DFT results

Calculations on the transition state of the gas-phase protolysis MoH2Cp2 + CH3CH(CH3)OH → MoH(CH3CH(CH3)O)Cp2 + H2 (singlet PES) with ωB97X-D3(BJ) yield a length of the Mo-H bond being cleaved of 2.39 angstrom, a bond order (Mayer) of the Mo–H bond undergoing cleavage of 0.35, a length of the H-O bond being cleaved of 1.32 angstrom, a bond order (Mayer) of the H–O bond undergoing cleavage of 0.27, a distance between the Mo and O atoms of the bond being made of 2.66 angstrom and a Mayer bond order of the forming Mo-O bond of 0.31.